NiPr2 elimination from gaseous GeCl3(NiPr2)⁺ yielding GeCl3⁺ was studied in ωB97M-V//ωB97X-D3(BJ) (remark: not checked against measurements), where its ΔE of dissociation at 0 K equals 3.41 eV.
w-AlN:La with La at 8.33% of cation sites ((0001) film, +2% biaxial strain, one Al44La4N48 SQS) was studied in HSE06 on r2SCAN+rVV10 geometries (remark: this method missed its lab check), where its calculated band gap (counting any defect levels) equals 4.16 eV.
The reaction O-H* + Hf(MeCp)2Me(OMe) → O-Hf(MeCp)2Me* + MeOH (Hf(MeCp)2Me(OMe) = methoxo(methyl)bis(methylcyclopentadienyl)hafnium) at a full inhibitor layer of bis(dimethylamino)dimethylsilane (bound by SiMe2(NMe2)2 + H* → SiC4H12N* + C2H7N; 1.7 per nm²) on amorphous HfO2 with 6.7 OH per nm² (1.19 nm² cell, gas at 10 Pa) was studied in transition-state theory on HSE06-D3(BJ)//r2SCAN+rVV10 (remark: not checked against measurements; a product has no bond to the surface, and might desorb; a surface atom is drawn up, over an unknown barrier; from a constrained structure, not a true saddle; one patch of a glass that a learned potential made; with estimated vibrations), where its base-10 logarithm of the reverse rate coefficient in s⁻¹ at 250 °C equals 5.4.
Within rev-vdW-DF2, the reaction Ta(C2H5)Br4* + H* → TaBr4* + C2H6* on Al-terminated Al3Ta(110) is found to have a length of the breaking Ta-C bond in the transition state of 2.51 Å, a r(C···H) of the newly forming bond in the transition structure of 1.41 Å, a magnitude of the TS imaginary frequency with the slab atoms held fixed of 740 cm⁻¹, a total net Bader charge of the adsorbed species in the TS geometry of -1.81 e and an E_ZPE(TS) − E_ZPE(IS) of 0.01 eV.
Within r2SCAN+rVV10//rev-vdW-DF2, the elementary step Zr(CH2)(CH3)* → Zr(CH3)* + CH2* over silicon-terminated ZrSi2(021) indexed with c < a < b (remark: this method puts whole depositions too far uphill) is found to have a ΔEr (each adsorbed species calculated separately) of 0.35 eV.
A Ga atom (neighbours O at 1.87, 1.89 and 1.89 Å; nearest metal Zn at 3.07 Å; 1.91 Å from the defect) with the most spin in its sphere at an O vacancy holding one H (charge 0; as H on metal; the missing O was bonded to 2 Ga and 1 Zn; nearest metals Ga at 1.9 Å, Ga at 1.9 Å, Zn at 2.0 Å, Ga at 3.6 Å and Ga at 3.6 Å) in amorphous Ga-Zn oxide (Ga:Zn = 1:1) was studied in HSE06 on r2SCAN geometries (remark: a learned potential made the glass; it may ionize in a larger cell; this form is never the stable one in HSE06), where its local s spin magnetization inside the PAW sphere equals 0.184 electrons, its p-electron spin moment of the atom within its PAW sphere equals 0.111 electrons and its d contribution to the atomic spin moment inside the PAW sphere equals 0.005 electrons.
Within r2SCAN on r2SCAN+rVV10 geometries, the reaction Al-N + HBr → Al-Br + H-N of one molecule with one Al-N bond in non-crystalline AlN (average of 3 typical bonds) (remark: the same calculation in r2SCAN+rVV10 missed its lab check on reaction energies; a learned potential made the glass; the search is unsure in glasses with a metal; at some sites the attacked bond doesn't fully break; at some sites it includes a lasting rearrangement of the glass) is found to have a reaction energy relative to the gas-phase molecule and the pristine glass (negative = exothermic) of 3.88 eV.
Within PBE0-D3(BJ), the gas-phase reaction W(CO)5(thf) → W(CO)4(thf) + CO (thf: tetrahydrofuran) (remark: this method missed its lab check) is found to have a bond dissociation energy at 298 K (as an enthalpy) of 169.6 kJ/mol and an entropy of reaction at 298 K and 1 bar of 148 J/(mol K).